{"formula": "AgAuTi", "sg": "No. 107", "xc": "TM", "density of states within about 0.2 eV of the Fermi energy [states/eV per atom]": 0.488, "mean carrier speed at the Fermi energy [10⁵ m/s]": 2.933, "near-E_F spin polarization [%]": 38.81, "highest spin moment of any atom [Bohr magnetons]": 0.399}
{"formula": "Ni7Mo", "sg": "No. 225", "case": "(001) in-plane biaxial strain of -3%", "xc": "DFT (PBEsol)", "near-E_F spin polarization [%]": -22.67, "highest spin moment of any atom [Bohr magnetons]": 0.550, "E_strained − E_unstrained [meV per atom]": 19.72, "direction-averaged in-plane stress σ_ip (positive for tension) [GPa]": -10.02}
{"formula": "GaIr3", "sg": "No. 225", "xc": "LDA (VWN)", "density of states within about 0.2 eV of the Fermi energy [states/eV per atom]": 1.920, "mean carrier speed at the Fermi energy [10⁵ m/s]": 1.872, "highest spin moment of any atom [Bohr magnetons]": 0.000}
{"formula": "Ta2Se3", "sg": "No. 11", "xc": "PET-OMat-S (machine-learned potential)", "volume [Å³ per atom]": 21}
{"formula": "MoZrSnSe6", "sg": "No. 156", "xc": "MACE-MPA-0 (machine-learned potential)", "remark": "doubtful: it includes the strain energy of another functional's geometry", "enthalpy of formation [eV/atom]": -0.6}
{"formula": "ZnLaCa", "sg": "No. 107", "case": "uniaxial [100] strain of -0.8%", "xc": "MACE-MPA-0 (machine-learned potential)", "volume [Å³ per atom]": 31}
{"formula": "SnHgSeTe", "sg": "No. 38", "case": "with the lattice vectors of PbSnSeTe", "xc": "r2SCAN+rVV10", "mean nearest-neighbor separation [Å]": 2.799, "Hg-site bond length averaged over the 5 nearest neighbours [Å]": 3.098}
{"formula": "PS2", "sg": "No. 12", "xc": "rev-vdW-DF2", "volume [Å³ per atom]": 19}
{"formula": "Ni8Fe2Mn", "sg": "No. 12", "xc": "PET-OMat-S (machine-learned potential)", "remark": "without LO-TO splitting", "top zone-centre optical mode [cm^-1]": 269}
{"formula": "AgScS2", "sg": "No. 156", "xc": "DFT (PBEsol)", "B_0 [GPa]": 80}
{"formula": "Hf2PdNi3Al2", "sg": "P3m1", "case": "-0.5% uniaxial strain along [11-20]", "xc": "vdW-DF2", "calculated band gap [eV]": 0.0}
{"formula": "BiLiSi2O6", "sg": "No. 146", "xc": "DFT (PBEsol)", "volume [Å³ per atom]": 9}